1. ScHfFe4 (space group P63mc), (10-11) surface: r2SCAN meta-GGA E_surf 2.35 J/m²
2. Ra2NiPtO6 (space group P-3m1): r2SCAN+U magnetic moment per atom 0.00 μB per atom
3. K2CdTe2 (space group Ibam): G0W0 with spin-orbit coupling calculated band gap 3.15 eV
4. LiIrAl2 (111) surface (space group Fm-3m), another cut of the same face: r2SCAN meta-GGA E_surf 1.36 J/m²
5. PdHf7O16 (space group C2/c): r2SCAN meta-GGA bulk modulus B 186 GPa
6. La3Pd2Ga (space group Cmcm): r2SCAN meta-GGA V/N 26.4 Å^3/atom
7. CdAl3SiP5 (space group P2_1), V_Cd: the study of a defect (r2SCAN, against HSE06's band edges, with one trapped carrier's self-interaction removed) defect formation energy E_f (EF at midgap, most favorable chemical potentials) 1.93 eV
8. BaRu2B2 (space group I4/mmm): r2SCAN meta-GGA heat of formation -0.36 eV atom⁻¹
9. Ba2BiInSeS4 (space group Cmc2_1): HSE06 hybrid DFT calculated lowest direct bandgap 2.81 eV, calculated band gap including spin-orbit coupling 2.02 eV
10. ordered Ga0.25Al0.75N (space group I-42m), Li_i: the study of a defect (r2SCAN, against HSE06's band edges) defect formation energy E_f (EF at midgap, most favorable chemical potentials) 0.94 eV, interstitial E_f at EF = Eg/2 (elemental chemical potential) 0.39 eV
11. PbSbTeSeI (space group P321), scheme: MBD-FI, parts: layers: HSE06+MBD-FI (on r2SCAN+rVV10's structures) HSE06 exfoliation energy per unit area with many-body dispersion (MBD-FI) 9.0 meV/Å²
12. Zr7ReB16 (space group P6/mmm): r2SCAN meta-GGA modulus of rigidity (G) 216 GPa, Young's modulus 504 GPa
13. Hf2IrN2 (space group I4/mmm), V_N^{0}, N-rich regime: r2SCAN meta-GGA energy of formation 3.46 eV
14. Nd24C2O35 (space group P-1), V_Nd^{0}, Nd-rich regime: r2SCAN meta-GGA energy of formation 7.91 eV
15. Mn4GaSe4S4 (space group F-43m): r2SCAN+rVV10 mean surface energy of the equilibrium morphology 0.42 J/m², flatness of the minimum-surface-energy crystal shape 1, Wulff shape elongation 1, ΔEf (5 nm particle) -0.725 eV atom⁻¹
16. Cd13TeS12 (space group R-3), (4-1-32) surface: r2SCAN+rVV10 E_surf 0.54 J/m²